r2SCAN+rVV10 gives HgInGaS₄ (space group I-4, no. 82) a total magnetic moment per atom of 0.00 μ_B/atom.
DFT-r2SCAN predicts that Mg2HfS4 (space group Pnma) has a total magnetic moment per atom of 0.00 μ_B/atom.
DFT-r2SCAN predicts that HfCuGe (space group P-62m) has a total magnetic moment per atom of 0.00 μ_B/atom.
DFT-r2SCAN gives SiTe₃ (space group Pnma, no. 62) a total magnetic moment per atom of 0.00 μ_B/atom.
DFT-r2SCAN gives LaTiN₂ (space group P4/nmm, no. 129) a total magnetic moment per atom of 0.00 μ_B/atom.
DFT-r2SCAN gives PrCu₄Al₈ (space group I4/mmm, no. 139) (remark: 4f moments left out) a total magnetic moment per atom of 0.00 μ_B/atom.
DFT-r2SCAN predicts that V5Ge4 (space group P212121) has a total magnetic moment per atom of 0.00 μ_B/atom.
DFT-r2SCAN gives Pd₃Pt₄Zn (space group C2/m, no. 12) a total magnetic moment per atom of 0.00 μ_B/atom.
r2SCAN+rVV10 gives AuW7Se16 (space group Cm) (remark: the magnetic order is undecided) a total magnetic moment per atom of 0.02 μ_B/atom.
r2SCAN+rVV10 gives RbCu₃S₂ (space group C2/m, no. 12) a total magnetic moment per atom of 0.00 μ_B/atom.
r2SCANh predicts that In₁₂RhV₃O₂₈ (space group P1, no. 1) (remark: the magnetic order is undecided) has a total magnetic moment per atom of 0.05 μ_B/atom.
r2SCAN+rVV10 predicts that AgCdF₆ (space group P-1, no. 2) has a total magnetic moment per atom of 0.00 μ_B/atom.